DFT results

Task: estimate the r²SCAN+SOC result for a (100)-oriented surface of NbPd (space group C2/m) (thickness t = 4.5 Å).
Answer: surface energy σ 1.9 J m⁻²

Task: estimate the r²SCAN result for neutral antisite Cu on the Cr sublattice (Cu_Cr) in CuZnCr4S8 (space group I-4m2) (28-atom supercell, elemental reference states) (remark: doubtful: it includes the strain energy of another functional's geometry).
Answer: formation energy E_f 2.9 eV

Task: estimate the r²SCAN+rVV10 result for a neutral Pb monovacancy (V_Pb) in La2PbI2 (space group P-3m1) (35-atom supercell, elemental reference states) (remark: doubtful: it includes the strain energy of another functional's geometry).
Answer: formation energy E_f 3.0 eV

Q: What does r²SCAN give for a neutral Sc monovacancy (V_Sc) in Sc2MoGa5 (space group I4mm) (32-site supercell)?
A: The average outward movement of the atoms coordinating the defect site is -0.079 angstrom and the greatest distance moved by any host atom is 0.185 angstrom.

Task: estimate the HSE result for LaInZnTe3 (space group P21/m).
Answer: calculated band gap 1.1 eV

Q: What does GGA-PBEsol give for a (10-10)-oriented surface of ScPd2Ga (space group P63/mmc) (thickness t = 3.7 Å)?
A: The work function Φ is 4.0 eV.

Q: What does GGA-PBEsol give for the (010) surface of SrHOI (space group Pnma) (10.5 Å film)?
A: The surface energy σ is 0.5 J m⁻².

Q: What does LAK give for AgSbS2 (space group Pnma) (remark: doubtful: it includes the strain energy of another functional's geometry)?
A: The ΔHf is -0.3 eV/atom.
When AgSbS2 (phase not stated) is measured, the formation enthalpy is -103 kJ/mol (298 K, EMF).